First-principles data

formula & space group & theory & bulk elastic modulus [GPa] \\
\hline
GaVO4 & F-43m & PBEsol+U & 92 \\
TiRhAs & No. 216 & DFT (r2SCAN) & 170 \\
InGa2AlAs4 & I-4 & PET-OMAD-S (machine-learned potential) & 61 \\
K4AuI2Cl & P2/m & MACE-MPA-0+D3(BJ) (machine-learned potential) & 16 \\
Ag2SbTe & No. 187 & DFT-PBEsol & 79 \\
Ba2CN2Cl2 & C2/m & N12 & 38 \\
BaTa2O6 & No. 162 & DFT (LDA) & 103 \\
Li3Cl2At & No. 44 & PET-MAD-S 1.6 (machine-learned potential) & 20 \\
V2Ni2PtPd & Pmm2 & SevenNet-0 (machine-learned potential) & 179 \\
Ba2Zn2OSe2F2 & No. 139 & SevenNet-l3i5 (machine-learned potential) & 66 \\
Ni2AuGa & Cmmm & hybrid DFT (HSE06) & 173 \\
CdGaAlSeS2Te & No. 1 & PET-OMat-S+D3(BJ) (machine-learned potential) & 38 \\
CsNa2SbSe4 & No. 121 & PET-OMat-S (machine-learned potential) & 16 \\
HfSn3S8 & No. 3 & DFT-PBEsol & 75 \\
TiNb3Si8 & No. 8 & MACE-MPA-0 (machine-learned potential) & 168 \\
HfTeH2 & No. 160 & PET-OMAD-S (machine-learned potential) & 93 \\